## tetragonal FePt2 [I41/amd, tetragonal]
PBEsol+SOC results
calculated band gap: 0.00 eV